{"compound": "β-Ga2O3", "space_group": "C2/m", "system": "Rh on Ga's site, on the Ga site with 6 O neighbours at a mean 2.00 Å, net spin 1 μB at charge +1 and 0 μB at charge 0", "method": "HISS", "remark": "such barriers missed their lab check, and real ones can be far lower", "classical capture barrier from the configuration-coordinate curves (electron capture at charge +1) [eV]": 2.11, "Marcus capture barrier (electron capture at charge +1) [eV]": 2.20}
{"compound": "wurtzite gallium(III) nitride", "space_group": "P6₃mc", "system": "pair made of As substituting for N and As substituting for N (AsN–AsN), net spin 0 μB at charge +2 and 1 μB at charge +1", "method": "DFT (r2SCAN)", "remark": "such barriers missed their lab check, and real ones can be far lower", "classical capture barrier from the configuration-coordinate curves (electron capture at charge +2) [eV]": 0.28, "Marcus capture barrier (electron capture at charge +2) [eV]": 0.37, "classical capture barrier from the configuration-coordinate curves (hole capture at charge +1) [eV]": 0.01, "Marcus capture barrier (hole capture at charge +1) [eV]": 0.02}